Formula & System & Method & Result \\
\hline
cassiterite (tin(IV) oxide) & Ir substituting for Sn, charge state +1, spin S = 1, roughly D2h local symmetry & HSE06 & net spin on all the Ir atoms 1.22 electrons; net spin on all the O atoms 0.78 electrons; net spin on all the Sn atoms 0.00 electrons \\
α-quartz silicon(IV) oxide & Ir interstitial, charge state +2, total spin 1/2, approximate point group C1 & PBEsol on HSE06 geometries & net spin on all the Ir atoms 0.80 electrons; net spin on all the O atoms 0.20 electrons; net spin on all the Si atoms 0.01 electrons \\
beta-trisilicon tetranitride & Ir substituting for Si, spin-1/2 center with charge 0, near-Cs symmetry & HSE06 & net spin on all the Ir atoms 0.57 electrons; net spin on all the N atoms 0.38 electrons; net spin on all the Si atoms 0.05 electrons \\